{"compound": "Ga4Te2SeS", "system": "freestanding sheet, biaxial in-plane strain ε = -1.2%", "method": "HSE06@PBE", "remark": "doubtful", "electron affinity χ [eV]": 3.41}
{"compound": "platinum ditelluride", "system": "freestanding sheet", "method": "GGA-PBE", "electron affinity χ [eV]": 4.03}